Relaxed structures from a DFT study of Mo substituting for Si at the (211) twin boundary in C11b WSi2

They can include metastable forms and reference structures, such as a clean host or a free molecule. Learned potentials proposed many of the starting structures, and made any amorphous part.

A periodic cell (MoSi107W54), relaxed in r2SCAN with the first 27 atoms held:
162
Lattice="9.3358 3.9674 0 -2.8725 7.9348 0 0 0 25.8618" pbc="T T T"
W 0.801 2.884 0
Si 3.208 4.11 0
Si 0.976 5.38 0
Si 8.158 5.38 0
W 2.955 6.852 0
Si -1.82 8.077 0
Si 5.362 8.077 0
Si 3.13 9.347 0
W 5.109 10.819 0
Si 2.856 1.69 1.214
Si 5.011 5.657 1.214
Si 7.165 9.625 1.214
W 5.042 3.079 1.57
W 0.015 7.047 1.57
W 7.197 7.046 1.57
Si 0.013 4.447 1.991
Si 7.195 4.447 1.991
Si 2.168 8.414 1.991
Si 0.013 4.447 23.871
Si 7.195 4.447 23.871
Si 2.168 8.414 23.871
W 5.042 3.079 24.292
W 0.015 7.047 24.292
W 7.197 7.046 24.292
Si 2.856 1.69 24.648
Si 5.011 5.657 24.648
Si 7.165 9.625 24.648
Si 0.034 1.905 2.443
Si 2.189 5.872 2.443
Si 4.344 9.84 2.443
W 2.142 3.312 2.957
W 4.297 7.279 2.957
W 6.451 11.247 2.959
Si 4.284 4.708 3.422
Si -0.743 8.676 3.422
Si 6.439 8.675 3.423
Si 4.314 2.174 3.859
Si -0.713 6.141 3.859
Si 6.469 6.14 3.858
W -0.72 3.568 4.342
W 6.461 3.568 4.341
W 1.435 7.536 4.343
Si 1.43 4.982 4.837
Si 8.61 4.983 4.837
Si 3.585 8.95 4.835
Si 1.441 2.44 5.266
Si 3.598 6.407 5.262
Si 5.751 10.375 5.265
W 3.59 3.837 5.765
W -1.434 7.804 5.77
W 5.746 7.802 5.769
Si -1.44 5.234 6.23
Si 5.74 5.234 6.23
Si 0.714 9.202 6.227
Si 5.745 2.702 6.695
Si 0.72 6.664 6.687
Si 7.9 6.665 6.695
W 0.711 4.097 7.164
W 7.896 4.095 7.164
W 2.874 8.068 7.167
Si 5.024 9.457 7.645
Si 0.705 1.525 7.66
Si 2.871 5.49 7.657
Si 2.876 2.949 8.086
Si -2.154 6.918 8.089
Si 5.03 6.912 8.1
W 5.031 4.354 8.581
W -0.003 8.333 8.587
W 7.173 8.332 8.591
Si -0.012 5.762 9.055
Si 7.167 5.752 9.068
Si 2.145 9.729 9.052
Si 0.015 3.224 9.508
Si 7.201 3.211 9.492
Si 2.169 7.184 9.481
W -0.004 0.651 9.972
W 2.164 4.624 9.958
W 4.311 8.559 10.008
Si 2.093 2.069 10.474
Si 4.264 6.045 10.531
Si 6.431 9.993 10.485
Si 4.289 3.481 10.92
Si 6.474 7.436 10.928
Si -0.743 7.457 10.922
W 6.441 4.826 11.361
W -0.716 4.869 11.354
W 1.378 8.834 11.359
Si -0.709 2.279 11.739
Si 1.457 6.251 11.683
Si 3.597 10.207 11.71
W 1.362 1.087 12.93
Si 3.302 2.584 12.931
Si 1.096 3.838 12.931
Si 8.284 3.807 12.932
W 3.491 5.067 12.931
Si -1.682 6.538 12.931
Si 5.518 6.503 12.931
Mo 3.285 7.85 12.931
W 5.703 9.011 12.93
Si -0.71 2.278 14.122
Si 1.456 6.251 14.178
Si 3.596 10.207 14.152
W 6.44 4.826 14.501
W -0.716 4.868 14.507
W 1.378 8.833 14.502
Si 4.288 3.481 14.942
Si 6.473 7.436 14.933
Si -0.743 7.457 14.94
Si 4.263 6.045 15.331
Si 2.092 2.069 15.388
Si 6.43 9.993 15.377
W -0.004 0.651 15.889
W 2.163 4.624 15.904
W 4.31 8.559 15.853
Si 0.015 3.223 16.353
Si 7.201 3.211 16.369
Si 2.169 7.183 16.381
Si -0.012 5.762 16.807
Si 7.166 5.752 16.793
Si 2.145 9.729 16.809
W 5.03 4.354 17.281
W -0.003 8.333 17.274
W 7.173 8.332 17.27
Si 2.876 2.949 17.775
Si -2.155 6.918 17.772
Si 5.03 6.912 17.762
Si 0.704 1.524 18.201
Si 2.871 5.49 18.204
Si 5.024 9.457 18.217
W 0.71 4.097 18.697
W 7.895 4.095 18.698
W 2.874 8.068 18.695
Si 5.744 2.702 19.166
Si 0.72 6.664 19.175
Si 7.9 6.665 19.167
Si -1.441 5.234 19.632
Si 5.74 5.234 19.632
Si 0.714 9.202 19.634
W 3.59 3.837 20.097
W -1.434 7.804 20.091
W 5.746 7.802 20.092
Si 1.441 2.44 20.596
Si 3.599 6.407 20.599
Si 5.751 10.375 20.597
Si 1.43 4.982 21.025
Si 8.61 4.983 21.025
Si 3.585 8.95 21.026
W -0.72 3.568 21.52
W 6.462 3.568 21.521
W 1.436 7.536 21.519
Si 4.314 2.174 22.003
Si -0.713 6.141 22.003
Si 6.469 6.14 22.003
Si 4.284 4.708 22.44
Si -0.742 8.676 22.439
Si 6.439 8.675 22.439
W 2.142 3.312 22.904
W 4.297 7.279 22.905
W 6.452 11.247 22.903
Si 0.035 1.905 23.418
Si 2.189 5.872 23.418
Si 4.344 9.839 23.419

A periodic cell (MoSi107W54), relaxed in r2SCAN with the first 27 atoms held:
162
Lattice="9.3358 3.9674 0 -2.8725 7.9348 0 0 0 25.8618" pbc="T T T"
W 0.801 2.884 0
Si 3.208 4.11 0
Si 0.976 5.38 0
Si 8.158 5.38 0
W 2.955 6.852 0
Si -1.82 8.077 0
Si 5.362 8.077 0
Si 3.13 9.347 0
W 5.109 10.819 0
Si 2.856 1.69 1.214
Si 5.011 5.657 1.214
Si 7.165 9.625 1.214
W 5.042 3.079 1.57
W 0.015 7.047 1.57
W 7.197 7.046 1.57
Si 0.013 4.447 1.991
Si 7.195 4.447 1.991
Si 2.168 8.414 1.991
Si 0.013 4.447 23.871
Si 7.195 4.447 23.871
Si 2.168 8.414 23.871
W 5.042 3.079 24.292
W 0.015 7.047 24.292
W 7.197 7.046 24.292
Si 2.856 1.69 24.648
Si 5.011 5.657 24.648
Si 7.165 9.625 24.648
Si 0.029 1.904 2.442
Si 2.183 5.873 2.443
Si 4.336 9.839 2.445
W 2.134 3.313 2.951
W 4.288 7.28 2.954
W 6.442 11.247 2.951
Si 4.274 4.711 3.421
Si -0.753 8.678 3.417
Si 6.426 8.676 3.418
Si 4.302 2.176 3.857
Si -0.725 6.142 3.855
Si 6.455 6.141 3.857
W -0.734 3.569 4.335
W 6.447 3.57 4.337
W 1.42 7.538 4.335
Si 1.413 4.986 4.833
Si 8.593 4.984 4.831
Si 3.562 8.951 4.842
Si 1.424 2.442 5.257
Si 3.575 6.408 5.264
Si 5.73 10.374 5.258
W -1.458 7.804 5.748
W 3.567 3.842 5.759
W 5.722 7.804 5.76
Si -1.466 5.236 6.215
Si 5.711 5.239 6.228
Si 0.689 9.211 6.216
Si 5.716 2.704 6.69
Si 0.696 6.668 6.686
Si 7.873 6.665 6.682
W 0.683 4.098 7.149
W 7.865 4.098 7.151
W 2.838 8.066 7.162
Si 0.68 1.526 7.637
Si 4.983 9.459 7.647
Si 2.825 5.503 7.675
Si 2.837 2.97 8.095
Si -2.185 6.91 8.063
Si 4.985 6.919 8.091
W -0.043 8.342 8.54
W 4.989 4.365 8.578
W 7.136 8.33 8.562
Si -0.027 5.761 9.043
Si 7.13 5.759 9.048
Si 2.111 9.724 9.027
Si -0.023 3.212 9.472
Si 7.162 3.225 9.492
Si 2.092 7.17 9.581
W -0.024 0.647 9.948
W 2.104 4.644 9.99
W 4.269 8.588 9.982
Si 2.08 2.09 10.457
Si 4.198 6.037 10.509
Si 6.379 9.991 10.462
Si -0.797 7.472 10.81
Si 4.253 3.506 10.932
Si 6.389 7.431 10.905
W -0.81 4.804 11.285
W 6.411 4.854 11.339
W 1.364 8.868 11.313
Si -0.756 2.261 11.693
Si 3.565 10.241 11.71
Mo 1.082 6.351 12.191
Si 3.294 7.772 12.733
Si 1.117 3.808 12.816
W 1.353 1.075 12.915
Si 8.277 3.819 12.884
W 3.523 5.039 12.922
Si -1.665 6.523 12.909
Si 5.502 6.515 12.941
W 5.659 9.018 12.907
Si 3.334 2.558 12.952
Si -0.645 2.279 14.127
Si 3.624 10.183 14.138
Si 1.577 6.205 14.379
W -0.666 4.848 14.469
W 6.481 4.846 14.499
W 1.446 8.789 14.488
Si 4.338 3.474 14.923
Si -0.716 7.449 14.933
Si 6.504 7.456 14.906
Si 2.175 2.046 15.397
Si 4.317 6.016 15.385
Si 6.461 9.986 15.358
W 0.05 0.65 15.889
W 4.359 8.58 15.898
W 2.232 4.581 15.982
Si 7.242 3.217 16.346
Si 0.065 3.216 16.35
Si 2.236 7.202 16.426
Si 0.037 5.749 16.81
Si 7.209 5.754 16.787
Si 2.187 9.719 16.794
W 5.071 4.354 17.279
W 0.042 8.318 17.288
W 7.225 8.329 17.261
Si 2.92 2.924 17.801
Si -2.119 6.912 17.767
Si 5.073 6.911 17.776
Si 0.74 1.517 18.201
Si 2.911 5.486 18.235
Si 5.053 9.457 18.196
W 0.742 4.088 18.712
W 7.927 4.092 18.699
W 2.905 8.063 18.721
Si 5.778 2.694 19.17
Si 0.75 6.658 19.179
Si 7.931 6.662 19.164
Si -1.414 5.23 19.629
Si 5.771 5.229 19.633
Si 0.743 9.193 19.643
W 3.621 3.83 20.108
W -1.41 7.798 20.097
W 5.775 7.802 20.095
Si 1.463 2.435 20.6
Si 3.623 6.405 20.606
Si 5.773 10.373 20.595
Si 1.45 4.978 21.03
Si 8.631 4.98 21.023
Si 3.609 8.951 21.034
W -0.703 3.565 21.525
W 6.481 3.566 21.525
W 1.454 7.532 21.529
Si 4.33 2.17 22.006
Si -0.699 6.138 22.002
Si 6.484 6.14 22.002
Si 4.298 4.708 22.443
Si -0.731 8.674 22.44
Si 6.453 8.676 22.439
W 2.153 3.312 22.908
W 4.31 7.281 22.91
W 6.462 11.247 22.906
Si 0.043 1.904 23.421
Si 2.199 5.87 23.424
Si 4.354 9.84 23.424

A periodic cell (MoSi107W54), relaxed in r2SCAN with the first 27 atoms held:
162
Lattice="9.3358 3.9674 0 -2.8725 7.9348 0 0 0 25.8618" pbc="T T T"
W 0.801 2.884 0
Si 3.208 4.11 0
Si 0.976 5.38 0
Si 8.158 5.38 0
W 2.955 6.852 0
Si -1.82 8.077 0
Si 5.362 8.077 0
Si 3.13 9.347 0
W 5.109 10.819 0
Si 2.856 1.69 1.214
Si 5.011 5.657 1.214
Si 7.165 9.625 1.214
W 5.042 3.079 1.57
W 0.015 7.047 1.57
W 7.197 7.046 1.57
Si 0.013 4.447 1.991
Si 7.195 4.447 1.991
Si 2.168 8.414 1.991
Si 0.013 4.447 23.871
Si 7.195 4.447 23.871
Si 2.168 8.414 23.871
W 5.042 3.079 24.292
W 0.015 7.047 24.292
W 7.197 7.046 24.292
Si 2.856 1.69 24.648
Si 5.011 5.657 24.648
Si 7.165 9.625 24.648
Si 0.041 1.91 2.441
Si 2.196 5.88 2.437
Si 4.35 9.846 2.44
W 2.151 3.322 2.95
W 4.307 7.291 2.947
W 6.46 11.257 2.952
Si 4.292 4.718 3.421
Si -0.734 8.687 3.422
Si 6.448 8.687 3.42
Si 4.324 2.182 3.854
Si -0.703 6.153 3.859
Si 6.479 6.152 3.856
W -0.709 3.582 4.332
W 6.475 3.582 4.337
W 1.445 7.553 4.334
Si 1.443 5.004 4.819
Si 8.624 4.997 4.834
Si 3.598 8.969 4.831
Si 3.614 6.429 5.249
Si 1.457 2.459 5.261
Si 5.767 10.392 5.265
W 3.608 3.854 5.753
W -1.422 7.822 5.762
W 5.764 7.824 5.76
Si -1.425 5.258 6.227
Si 5.761 5.253 6.218
Si 0.729 9.229 6.232
Si 5.761 2.718 6.692
Si 0.728 6.702 6.699
Si 7.917 6.683 6.683
W 0.733 4.133 7.127
W 2.89 8.09 7.148
W 7.915 4.117 7.16
Si 2.905 5.524 7.573
Si 0.747 1.547 7.657
Si 5.04 9.483 7.657
Si 2.873 2.959 8.135
Si -2.131 6.948 8.104
Si 5.058 6.944 8.083
W 5.048 4.391 8.564
W 7.213 8.348 8.583
W 0.016 8.373 8.585
Si 0.006 5.811 9.068
Si 7.186 5.774 9.067
Si 2.152 9.749 9.06
Si 0.02 3.239 9.396
Si 7.228 3.233 9.513
Si 2.21 7.233 9.488
W 2.204 4.707 9.868
W 0.008 0.663 9.963
W 4.351 8.604 9.964
Si 4.308 6.05 10.457
Si 6.473 9.998 10.489
Si 4.313 3.465 10.877
Si 6.481 7.454 10.943
Si -0.72 7.563 10.945
Mo 1.842 2.499 11.042
W -0.68 4.846 11.367
W 6.447 4.844 11.351
W 1.471 8.811 11.358
Si 1.482 6.258 11.699
Si 3.624 10.209 11.719
Si -0.702 2.264 11.775
W 3.499 4.992 12.924
Si -1.684 6.47 12.932
Si 5.469 6.494 12.918
Si 3.254 7.769 12.948
W 5.657 8.985 12.947
Si 3.406 2.479 12.967
Si 8.274 3.767 12.985
W 1.316 0.982 13.112
Si 1.137 3.773 13.244
Si 1.418 6.222 14.133
Si 3.582 10.17 14.144
Si -0.765 2.224 14.153
W -0.765 4.812 14.547
W 6.402 4.817 14.511
W 1.396 8.764 14.54
Si 6.421 7.414 14.935
Si 4.281 3.443 14.958
Si -0.759 7.38 14.984
Si 2.096 2.015 15.404
Si 4.242 5.989 15.375
Si 6.394 9.962 15.39
W -0.024 0.616 15.928
W 2.134 4.567 15.868
W 4.289 8.55 15.899
Si -0.018 3.175 16.387
Si 7.174 3.189 16.366
Si 2.154 7.142 16.376
Si -0.031 5.718 16.822
Si 7.145 5.725 16.808
Si 2.124 9.688 16.814
W 4.998 4.334 17.29
W -0.018 8.292 17.301
W 7.153 8.298 17.294
Si 2.854 2.919 17.783
Si -2.173 6.885 17.787
Si 5.009 6.888 17.78
Si 0.691 1.494 18.222
Si 2.847 5.461 18.218
Si 4.997 9.432 18.21
W 0.701 4.07 18.711
W 7.873 4.069 18.713
W 2.85 8.036 18.709
Si 5.729 2.674 19.177
Si 0.704 6.64 19.181
Si 7.882 6.64 19.177
Si -1.457 5.211 19.64
Si 5.725 5.213 19.64
Si 0.699 9.18 19.644
W 3.578 3.815 20.104
W -1.449 7.782 20.106
W 5.731 7.783 20.104
Si 1.43 2.421 20.606
Si 3.584 6.389 20.603
Si 5.738 10.356 20.603
Si 1.419 4.967 21.032
Si 8.599 4.967 21.03
Si 3.573 8.935 21.03
W -0.728 3.554 21.526
W 6.452 3.554 21.528
W 1.426 7.521 21.528
Si 4.307 2.162 22.008
Si -0.721 6.129 22.007
Si 6.46 6.129 22.006
Si 4.277 4.699 22.443
Si -0.75 8.666 22.444
Si 6.432 8.666 22.443
W 2.137 3.304 22.908
W 4.291 7.271 22.908
W 6.445 11.239 22.908
Si 0.031 1.898 23.422
Si 2.186 5.865 23.423
Si 4.34 9.832 23.422

A periodic cell (MoSi107W54), relaxed in r2SCAN with the first 27 atoms held:
162
Lattice="9.3358 3.9674 0 -2.8725 7.9348 0 0 0 25.8618" pbc="T T T"
W 0.801 2.884 0
Si 3.208 4.11 0
Si 0.976 5.38 0
Si 8.158 5.38 0
W 2.955 6.852 0
Si -1.82 8.077 0
Si 5.362 8.077 0
Si 3.13 9.347 0
W 5.109 10.819 0
Si 2.856 1.69 1.214
Si 5.011 5.657 1.214
Si 7.165 9.625 1.214
W 5.042 3.079 1.57
W 0.015 7.047 1.57
W 7.197 7.046 1.57
Si 0.013 4.447 1.991
Si 7.195 4.447 1.991
Si 2.168 8.414 1.991
Si 0.013 4.447 23.871
Si 7.195 4.447 23.871
Si 2.168 8.414 23.871
W 5.042 3.079 24.292
W 0.015 7.047 24.292
W 7.197 7.046 24.292
Si 2.856 1.69 24.648
Si 5.011 5.657 24.648
Si 7.165 9.625 24.648
Si 0.036 1.905 2.446
Si 2.189 5.873 2.448
Si 4.343 9.839 2.448
W 2.144 3.313 2.96
W 4.297 7.279 2.96
W 6.453 11.248 2.958
Si 4.285 4.709 3.429
Si -0.74 8.677 3.426
Si 6.439 8.676 3.424
Si 4.315 2.175 3.866
Si -0.71 6.142 3.861
Si 6.469 6.14 3.863
W -0.717 3.569 4.343
W 6.463 3.568 4.344
W 1.435 7.537 4.345
Si 1.433 4.984 4.843
Si 8.613 4.983 4.839
Si 3.584 8.95 4.845
Si 1.447 2.442 5.271
Si 3.596 6.407 5.276
Si 5.753 10.375 5.266
W 3.593 3.837 5.777
W -1.432 7.806 5.769
W 5.747 7.803 5.765
Si -1.436 5.236 6.229
Si 5.74 5.233 6.237
Si 0.715 9.205 6.244
Si 5.744 2.697 6.704
Si 0.723 6.668 6.702
Si 7.905 6.667 6.692
W 0.724 4.099 7.171
W 7.895 4.098 7.161
W 2.868 8.062 7.17
Si 0.719 1.524 7.66
Si 2.866 5.49 7.688
Si 5.018 9.462 7.655
Si 2.879 2.95 8.125
Si -2.145 6.917 8.09
Si 5.027 6.917 8.09
W 5.023 4.362 8.607
W 0.003 8.33 8.594
W 7.18 8.333 8.568
Si 7.181 5.762 9.049
Si 0.003 5.76 9.069
Si 2.133 9.726 9.088
Si 0.032 3.221 9.499
Si 7.199 3.223 9.501
Si 2.167 7.198 9.538
W 0.011 0.651 9.957
W 2.16 4.604 10.029
W 4.318 8.592 9.96
Si 2.119 2.032 10.542
Si 4.279 6.042 10.493
Si 6.409 10.003 10.467
Si -0.742 7.438 10.939
Si 6.443 7.463 10.891
Si 4.359 3.478 10.984
W -0.785 4.861 11.325
W 6.463 4.866 11.35
W 1.443 8.817 11.416
Si -0.757 2.245 11.673
Si 1.464 6.263 11.749
Si 3.615 10.198 11.72
W 1.181 0.973 12.931
Mo 2.842 2.823 12.931
Si 0.748 3.844 12.931
Si 8.222 3.782 12.931
W 3.681 5.171 12.931
Si -1.729 6.484 12.931
Si 5.625 6.571 12.931
Si 3.289 7.791 12.931
W 5.647 9.021 12.931
Si 1.463 6.263 14.113
Si 3.614 10.197 14.141
Si -0.758 2.245 14.189
W 1.442 8.817 14.446
W -0.785 4.861 14.537
W 6.462 4.866 14.512
Si 4.358 3.478 14.877
Si -0.743 7.438 14.923
Si 6.442 7.463 14.971
Si 2.119 2.032 15.32
Si 4.278 6.042 15.368
Si 6.408 10.003 15.395
W 2.159 4.604 15.832
W 0.01 0.651 15.905
W 4.317 8.592 15.902
Si 2.166 7.197 16.324
Si 0.031 3.221 16.363
Si 7.199 3.222 16.361
Si 0.002 5.76 16.793
Si 7.18 5.762 16.812
Si 2.132 9.726 16.773
W 5.022 4.362 17.254
W 0.002 8.33 17.268
W 7.18 8.332 17.293
Si 2.878 2.95 17.737
Si -2.145 6.917 17.772
Si 5.027 6.917 17.772
Si 0.718 1.524 18.202
Si 2.865 5.49 18.174
Si 5.018 9.462 18.207
W 0.723 4.099 18.691
W 7.894 4.097 18.701
W 2.868 8.062 18.692
Si 5.744 2.697 19.158
Si 0.723 6.668 19.159
Si 7.904 6.667 19.169
Si -1.437 5.236 19.633
Si 5.74 5.233 19.625
Si 0.715 9.205 19.618
W 3.593 3.837 20.085
W -1.432 7.805 20.093
W 5.747 7.803 20.096
Si 1.447 2.442 20.591
Si 3.595 6.407 20.586
Si 5.753 10.375 20.595
Si 1.433 4.984 21.018
Si 8.613 4.983 21.023
Si 3.583 8.95 21.017
W -0.717 3.569 21.519
W 6.463 3.568 21.518
W 1.435 7.537 21.517
Si 4.315 2.175 21.996
Si -0.71 6.142 22.001
Si 6.469 6.14 21.999
Si 4.285 4.709 22.433
Si -0.74 8.677 22.436
Si 6.439 8.676 22.438
W 2.144 3.313 22.902
W 4.297 7.279 22.902
W 6.453 11.248 22.904
Si 0.036 1.905 23.416
Si 2.189 5.872 23.414
Si 4.343 9.839 23.414

A slab (MoSi107W54), relaxed in r2SCAN with the first 27 atoms held:
162
Lattice="9.3358 3.9674 0 -2.8725 7.9348 0 0 0 38.05" pbc="T T F"
Si 0.029 4.459 16.328
Si 7.211 4.459 16.328
Si 2.183 8.426 16.328
W 5.057 3.091 16.752
W 0.03 7.058 16.752
W 7.212 7.058 16.752
Si 2.868 1.698 17.099
Si 5.023 5.665 17.099
Si 7.177 9.633 17.099
W 0.805 2.892 18.322
Si 3.208 4.113 18.301
Si 0.98 5.388 18.327
Si 8.161 5.387 18.327
W 2.959 6.859 18.322
Si -1.819 8.081 18.301
Si 5.363 8.081 18.301
Si 3.134 9.355 18.327
W 5.113 10.826 18.322
Si 2.838 1.694 19.545
Si 4.993 5.662 19.545
Si 7.147 9.629 19.545
W 5.024 3.082 19.888
W -0.003 7.05 19.888
W 7.179 7.05 19.888
Si 0.002 4.45 20.311
Si 7.183 4.449 20.311
Si 2.156 8.417 20.311
Si 1.235 6.332 6.494
Si 8.416 6.332 6.494
Si 3.389 10.299 6.494
W -0.725 4.818 7.056
W 6.456 4.818 7.056
W 1.429 8.786 7.056
Si 4.273 3.494 7.413
Si -0.754 7.461 7.413
Si 6.428 7.461 7.413
Si 2.178 2.004 7.845
Si 4.332 5.972 7.845
Si 6.486 9.939 7.845
W 0.004 0.659 8.36
W 2.158 4.626 8.36
W 4.313 8.594 8.36
Si 0.028 3.202 8.729
Si 7.209 3.202 8.729
Si 2.182 7.169 8.729
Si 0.004 5.775 9.273
Si 7.186 5.775 9.273
Si 2.159 9.742 9.273
W 5.041 4.364 9.783
W 0.014 8.331 9.783
W 7.195 8.331 9.783
Si 2.884 2.959 10.197
Si -2.143 6.927 10.197
Si 5.038 6.927 10.197
Si 0.731 1.536 10.644
Si 2.885 5.504 10.644
Si 5.04 9.471 10.644
W 0.737 4.106 11.154
W 7.918 4.106 11.154
W 2.891 8.073 11.154
Si 5.769 2.704 11.621
Si 0.742 6.671 11.621
Si 7.923 6.671 11.621
Si -1.421 5.253 12.089
Si 5.761 5.253 12.089
Si 0.734 9.22 12.089
W 3.608 3.848 12.566
W -1.419 7.816 12.566
W 5.763 7.816 12.566
Si 1.462 2.45 13.046
Si 3.616 6.417 13.046
Si 5.771 10.385 13.046
Si 1.448 4.995 13.47
Si 8.629 4.995 13.47
Si 3.602 8.962 13.47
W -0.699 3.581 13.98
W 6.483 3.581 13.981
W 1.456 7.549 13.981
Si 4.332 2.186 14.457
Si -0.695 6.153 14.457
Si 6.487 6.153 14.457
Si 4.301 4.722 14.888
Si -0.726 8.69 14.888
Si 6.455 8.69 14.888
W 2.158 3.325 15.371
W 4.312 7.293 15.371
W 6.467 11.26 15.371
Si 0.05 1.916 15.87
Si 2.204 5.883 15.87
Si 4.358 9.851 15.87
Si 0.023 1.909 20.769
Si 2.178 5.877 20.77
Si 4.331 9.844 20.771
W 2.131 3.317 21.28
W 4.284 7.284 21.281
W 6.439 11.251 21.281
Si 4.271 4.713 21.752
Si -0.755 8.68 21.75
Si 6.425 8.679 21.751
Si 4.303 2.177 22.185
Si -0.723 6.143 22.183
Si 6.457 6.143 22.186
W -0.731 3.572 22.657
W 6.45 3.572 22.659
W 1.422 7.539 22.658
Si 1.417 4.99 23.168
Si 8.598 4.988 23.167
Si 3.568 8.955 23.173
Si 1.434 2.444 23.588
Si 3.586 6.41 23.592
Si 5.741 10.377 23.589
W 3.581 3.845 24.091
W -1.445 7.808 24.087
W 5.735 7.806 24.088
Si -1.449 5.237 24.555
Si 5.729 5.24 24.565
Si 0.706 9.211 24.555
Si 5.732 2.701 25.031
Si 0.712 6.667 25.03
Si 7.886 6.663 25.027
W 0.704 4.097 25.478
W 7.886 4.099 25.481
W 2.856 8.066 25.48
Si 0.712 1.533 25.961
Si 2.855 5.505 25.983
Si 5.012 9.468 25.964
Si 2.859 2.964 26.446
Si -2.165 6.912 26.427
Si 5.008 6.916 26.44
W 5.014 4.354 26.911
W -0.004 8.327 26.887
W 7.163 8.314 26.886
Si -0.012 5.749 27.393
Si 7.168 5.752 27.406
Si 2.144 9.717 27.378
Si -0.018 3.194 27.853
Si 7.166 3.211 27.865
Si 2.116 7.153 27.94
W -0.002 0.638 28.271
W 2.123 4.627 28.294
W 4.288 8.582 28.27
Si 2.144 2.077 28.792
Si 4.263 6.027 28.807
Si 6.429 9.982 28.78
Si -0.712 7.412 29.233
Si 6.453 7.408 29.299
Si 4.325 3.458 29.351
W -0.754 4.865 29.654
W 6.455 4.875 29.695
W 1.413 8.839 29.686
Si -0.709 2.233 30.233
Si 3.595 10.187 30.215
Si 8.625 3.721 30.65
Si 1.343 3.738 30.659
Si 3.482 7.693 30.688
Mo 1.148 6.368 30.777
W 1.464 1.08 30.986
W 3.475 5.115 31.008
W 5.728 9.033 30.988
Si 5.548 6.574 31.523
Si 3.387 2.634 31.568
Si -1.465 6.462 31.559

A slab (MoSi107W54), relaxed in r2SCAN with the first 27 atoms held:
162
Lattice="9.3358 3.9674 0 -2.8725 7.9348 0 0 0 38.05" pbc="T T F"
Si 0.029 4.459 16.328
Si 7.211 4.459 16.328
Si 2.183 8.426 16.328
W 5.057 3.091 16.752
W 0.03 7.058 16.752
W 7.212 7.058 16.752
Si 2.868 1.698 17.099
Si 5.023 5.665 17.099
Si 7.177 9.633 17.099
W 0.805 2.892 18.322
Si 3.208 4.113 18.301
Si 0.98 5.388 18.327
Si 8.161 5.387 18.327
W 2.959 6.859 18.322
Si -1.819 8.081 18.301
Si 5.363 8.081 18.301
Si 3.134 9.355 18.327
W 5.113 10.826 18.322
Si 2.838 1.694 19.545
Si 4.993 5.662 19.545
Si 7.147 9.629 19.545
W 5.024 3.082 19.888
W -0.003 7.05 19.888
W 7.179 7.05 19.888
Si 0.002 4.45 20.311
Si 7.183 4.449 20.311
Si 2.156 8.417 20.311
Si 1.236 6.334 6.494
Si 8.417 6.334 6.494
Si 3.391 10.301 6.494
W -0.724 4.82 7.057
W 6.457 4.82 7.057
W 1.43 8.788 7.057
Si 4.275 3.495 7.413
Si -0.752 7.463 7.413
Si 6.429 7.463 7.413
Si 2.179 2.006 7.845
Si 4.333 5.974 7.845
Si 6.488 9.941 7.845
W 0.005 0.661 8.36
W 2.159 4.628 8.36
W 4.314 8.596 8.36
Si 0.029 3.204 8.73
Si 7.21 3.204 8.73
Si 2.183 7.171 8.73
Si 0.005 5.777 9.274
Si 7.187 5.777 9.274
Si 2.16 9.744 9.274
W 5.042 4.365 9.784
W 0.015 8.333 9.784
W 7.197 8.333 9.784
Si 2.885 2.961 10.198
Si -2.142 6.928 10.198
Si 5.039 6.928 10.198
Si 0.732 1.538 10.644
Si 2.886 5.505 10.644
Si 5.041 9.473 10.644
W 0.738 4.107 11.154
W 7.919 4.107 11.154
W 2.892 8.075 11.154
Si 5.769 2.705 11.621
Si 0.742 6.673 11.621
Si 7.924 6.672 11.621
Si -1.42 5.254 12.089
Si 5.761 5.254 12.089
Si 0.734 9.221 12.089
W 3.609 3.849 12.566
W -1.418 7.817 12.566
W 5.763 7.817 12.566
Si 1.462 2.451 13.047
Si 3.617 6.418 13.047
Si 5.771 10.386 13.047
Si 1.448 4.995 13.471
Si 8.63 4.996 13.471
Si 3.603 8.963 13.471
W -0.698 3.582 13.981
W 6.483 3.582 13.981
W 1.456 7.549 13.981
Si 4.333 2.186 14.457
Si -0.694 6.154 14.457
Si 6.487 6.154 14.457
Si 4.301 4.723 14.888
Si -0.726 8.69 14.888
Si 6.456 8.69 14.888
W 2.158 3.326 15.371
W 4.313 7.293 15.372
W 6.467 11.261 15.372
Si 0.05 1.917 15.87
Si 2.204 5.884 15.87
Si 4.359 9.851 15.871
Si 0.023 1.909 20.769
Si 2.178 5.877 20.769
Si 4.331 9.844 20.771
W 2.13 3.317 21.28
W 4.284 7.285 21.281
W 6.438 11.251 21.28
Si -0.756 8.68 21.75
Si 4.271 4.713 21.751
Si 6.425 8.68 21.751
Si 4.303 2.176 22.184
Si -0.724 6.143 22.183
Si 6.457 6.144 22.184
W -0.731 3.572 22.657
W 6.448 3.572 22.658
W 1.424 7.54 22.66
Si 1.417 4.989 23.166
Si 8.596 4.988 23.166
Si 3.569 8.957 23.171
Si 1.433 2.444 23.588
Si 3.587 6.413 23.59
Si 5.739 10.377 23.59
W 3.581 3.843 24.089
W -1.447 7.808 24.084
W 5.734 7.808 24.09
Si -1.449 5.239 24.558
Si 5.729 5.244 24.562
Si 0.702 9.208 24.558
Si 5.731 2.703 25.032
Si 0.705 6.666 25.025
Si 7.885 6.666 25.026
W 0.701 4.1 25.478
W 7.881 4.098 25.479
W 2.86 8.072 25.488
Si 0.707 1.535 25.956
Si 2.862 5.506 25.964
Si 5.017 9.463 25.964
Si 2.863 2.956 26.437
Si -2.166 6.918 26.428
Si 5.01 6.929 26.457
W 5.015 4.36 26.902
W -0.015 8.321 26.886
W 7.168 8.323 26.898
Si -0.013 5.758 27.399
Si 7.157 5.75 27.396
Si 2.126 9.725 27.398
Si -0.02 3.21 27.856
Si 7.156 3.199 27.854
Si 2.134 7.175 27.881
W -0.025 0.642 28.258
W 2.143 4.613 28.267
W 4.269 8.575 28.325
Si 2.123 2.049 28.771
Si 4.252 6.072 28.839
Si 6.436 9.999 28.776
Si 4.306 3.451 29.29
Si -0.728 7.416 29.307
Si 6.498 7.417 29.302
W -0.731 4.878 29.679
W 6.442 4.863 29.687
W 1.397 8.857 29.709
Si -0.724 2.259 30.2
Si 1.402 6.23 30.281
Si 3.552 10.234 30.296
Si 1.376 3.735 30.631
Si 8.552 3.732 30.639
Mo 3.426 7.754 30.934
W 1.382 1.101 30.981
W 3.564 5.071 31.003
W 5.704 9.025 30.979
Si 5.569 6.515 31.461
Si -1.677 6.571 31.546
Si 3.346 2.593 31.6
